First-principles data

[r²SCAN+rVV10] ScNi5 (P6/mmm): average DOS within approximately ±0.2 eV of the Fermi level = 0.725 states/eV per atom, near-EF spin polarization = -51.06 %, max. atomic spin moment ms = 0.472 Bohr magnetons
[LDA] TiSiC2 (Pmm2): average DOS within approximately ±0.2 eV of the Fermi level = 0.414 states/eV per atom